DFT results

Cs2ReF6 (P-3m1) was studied in HSE06, where its calculated minimum vertical gap between the valence and conduction bands equals 4.18 eV.
Within r2SCAN, HfNb₂O₅ (P1̄, no. 2) is found to have a calculated minimum vertical gap between the valence and conduction bands of 1.11 eV.
Within HSE06, K₃RhO₂ (Pnma, no. 62) is found to have a calculated minimum vertical gap between the valence and conduction bands of 3.25 eV.
AlCrGeSe₅ (P1̄, no. 2) was studied in r2SCAN+rVV10, where its calculated minimum vertical gap between the valence and conduction bands equals 1.11 eV.
Ti2NbO5 (Cc) was studied in r2SCAN+U, where its calculated minimum vertical gap between the valence and conduction bands equals 0.45 eV.
Zn₄HfN₄ (P2/c, no. 13) was studied in r2SCAN, where its calculated minimum vertical gap between the valence and conduction bands equals 1.45 eV.
wurtzite-derived CdGeN₂ was studied in HSE06, where its calculated minimum vertical gap between the valence and conduction bands equals 2.31 eV.
Sn2VO4F (P21/c) was studied in r2SCAN+rVV10, where its calculated minimum vertical gap between the valence and conduction bands equals 0.88 eV.
Within HSE06, CsTlGe₂Te₃ (P2₁3, no. 198) is found to have a calculated minimum vertical gap between the valence and conduction bands of 1.79 eV and a calculated band gap with SOC of 1.40 eV.
Within HSE06+D3, PtTiF₇ (Ama2, no. 40) is found to have a calculated minimum vertical gap between the valence and conduction bands of 3.20 eV and a ρ of 5.01 g/cm3.
MoNSeO₇ (P1̄, no. 2) was studied in r2SCAN+rVV10, where its calculated minimum vertical gap between the valence and conduction bands equals 2.33 eV.
Within SCAN, B14C (P1) is found to have a calculated minimum vertical gap between the valence and conduction bands of 1.45 eV.